Calculated properties

RuCoSi4 [R-3m] | PET-OMat-S (machine-learned potential) | modulus of rigidity (Hill average) 44.75 GPa | polycrystalline Young's modulus (Hill) 122.7 GPa | elastic stiffness constant C11 202.7 GPa | elastic stiffness constant C12 118.4 GPa | elastic stiffness constant C13 143.6 GPa | elastic stiffness constant C33 221.8 GPa
YPbPSe [P4/mmm] | MACE-MPA-0 (machine-learned potential) | lowest zone-centre optic mode frequency (negative when imaginary) 45.14 1/cm